First-principles data

Compound	Case	Functional	Remark	Result
the reaction POF3* → PF3* + O* on Pt(111)	-	optB88-vdW//rev-vdW-DF2	the same calculation in rev-vdW-DF2 missed its lab check; the barrier may be too low, as DFT didn't follow the whole path	transition-state energy relative to the adsorbed reactant 0.74 eV; E_TS relative to the gas-phase reactant 0.36 eV
the reaction (CH3)2NNH2* → N(CH3)2* + NH2* on Mo(110) precovered with 4.5 N(CH3)2 per nm²	1.12 nm² cell	r²SCAN+rVV10//rev-vdW-DF2	the same calculation in rev-vdW-DF2 missed its lab check on clean surfaces' barriers; the layer rearranges into a higher form than its reference, and a lower one may exist; only an estimate, as no saddle converged	transition-state energy relative to the adsorbed reactant 0.70 eV; transition-state energy relative to that on the clean surface, both referenced to the gas phase 1.63 eV
loss of one H atom from adsorbed (CH3)3CNH2 to the Rh(111) surface, leaving CH3C(CH2)(CH3)NH2* and H*, at a chlorine precoverage of 6.0 atoms per nm²	supercell area of 1.01 nm²	r²SCAN+rVV10//rev-vdW-DF2	the same calculation in rev-vdW-DF2 missed its lab check on clean surfaces' barriers; the barrier may be too high, as the path starts above the reactants' lowest state; the slab's lower magnetic state isn't used	transition-state energy relative to the adsorbed reactant 0.82 eV; transition-state energy relative to that on the clean surface, both referenced to the gas phase 0.42 eV
HCOOH* → HCOO* + H* on EtCp-precovered Ir(211) (1.6 EtCp/nm²)	supercell area of 1.82 nm²	optB88-vdW//rev-vdW-DF2	the same calculation in rev-vdW-DF2 missed its lab check on clean surfaces' barriers	transition-state energy relative to the adsorbed reactant 0.11 eV; reverse barrier height, E_b,rev, from products at infinite separation on the surface 1.31 eV